Calculated properties

a free-standing (100) film of 6 cation layers cut from polar orthorhombic (Pca21) Hf0.5Zr0.5O2, polar axis c, Hf and Zr in alternate planes, with 2 HCl taken up on each face per 26 Å² cell
functional: r²SCAN+rVV10
remark: not checked against measurements; sensitive to the arrangement of H
vacuum level at the polarization's positive face minus that at its negative face: -0.24 eV
change in ionisation energy from the bare film (from the bulk band edge, mean of both faces): 0.93 eV

unsupported 12-cation-layer (011) slab cleaved from ferroelectric o-HfO2 (Pca21), polar axis along c, 3 H2O adsorbed on each surface and 1 H⁺ transferred from the positive to the negative surface per 37 Å² cell
functional: r²SCAN+rVV10
remark: not checked against measurements; some molecules are loosely bound and turn easily; sensitive to the arrangement of H
vacuum level at the polarization's positive face minus that at its negative face: 0.07 eV
change in ionisation energy from the bare film (from the bulk band edge, mean of both faces): -0.14 eV